La26As13Te11Br2 [P1], far pair by LDA -> density of states N(E) averaged over approximately EF ± 0.4 eV 0.487 states/eV per atom
HfSnSSe3 [P2/m], Ga substituting for Sn (next to 2 S and 4 Se), 1 in 4 by rev-vdW-DF2 -> density of states N(E) averaged over approximately EF ± 0.4 eV 0.404 states/eV per atom
SnSi5C2Ge4 [P3m1], neutral missing carbon atom (4-fold site), cell size N_atoms = 36 by r²SCAN+SOC -> density of states N(E) averaged over approximately EF ± 0.4 eV 0.231 states/eV per atom
Pt4Pd7Ni [P-3m1] by PBEsol -> density of states N(E) averaged over approximately EF ± 0.4 eV 1.614 states/eV per atom, spin polarisation near the Fermi level -10.37 %, maximum site-projected spin moment 0.880 μB
AlB2-type magnesium diboride [P6/mmm], niobium dopant on a magnesium site, x_Nb = 12.5% by optPBE-vdW -> density of states N(E) averaged over approximately EF ± 0.4 eV 0.279 states/eV per atom
SrAuSbSe3 [P21/m], La substituting for Sr, 1 in 4 by r²SCAN+SOC -> density of states N(E) averaged over approximately EF ± 0.4 eV 0.160 states/eV per atom
Ta3NbW8 [P3m1], zirconium dopant on a tantalum site (next to 3 Nb and 5 W), sublattice concentration 1/12 by HSE06 -> density of states N(E) averaged over approximately EF ± 0.4 eV 0.444 states/eV per atom
CaCu8As4 [I4/m], neutral copper self-interstitial, cell size N_atoms = 26 by PBEsol (remark: doubtful: it relaxed to a cell whose proportions differ from the given one's by over 8%) -> density of states N(E) averaged over approximately EF ± 0.4 eV 0.274 states/eV per atom
Nb4O5 [P42/nmc], hafnium dopant on a niobium site, sublattice concentration 1/16 by HSEsol -> density of states N(E) averaged over approximately EF ± 0.4 eV 0.183 states/eV per atom
CrRh2Se4 [P-1] by HSE06 -> density of states N(E) averaged over approximately EF ± 0.4 eV 0.162 states/eV per atom, maximum site-projected spin moment 3.528 μB
W2V2S5Se3 [P3m1] by LDA -> density of states N(E) averaged over approximately EF ± 0.4 eV 0.355 states/eV per atom, spin polarisation near the Fermi level -7.59 %, maximum site-projected spin moment 0.634 μB
copper (Cu), substitutional chromium impurity, sublattice concentration 1/27 by LDA -> density of states N(E) averaged over approximately EF ± 0.4 eV 0.544 states/eV per atom, net spin magnetisation per cell 0.000 μB, maximum site-projected spin moment 0.000 μB
Ti2V2CN3 [R-3m] by PBEsol -> density of states N(E) averaged over approximately EF ± 0.4 eV 0.559 states/eV per atom
Pt2CuAl6 [Immm], neutral antisite aluminum on the copper sublattice, cell size N_atoms = 36 by PBEsol (remark: doubtful) -> density of states N(E) averaged over approximately EF ± 0.4 eV 0.382 states/eV per atom
CsCl-type ruthenium aluminide by HSE06 -> density of states N(E) averaged over approximately EF ± 0.4 eV 0.581 states/eV per atom
CaMg2Cu4 [I4/mmm] by PBEsol -> density of states N(E) averaged over approximately EF ± 0.4 eV 0.382 states/eV per atom